DFT results

* tetragonal Ag5(BF4)F4 [I-4]: r2SCAN strongest Raman line 212 cm-1, strongest Raman line percent of area 25, strongest Raman line efficiency 38 ×10⁻⁹ per cm per sr, total Raman efficiency 160 ×10⁻⁹ per cm per sr, mean electronic permittivity 3.05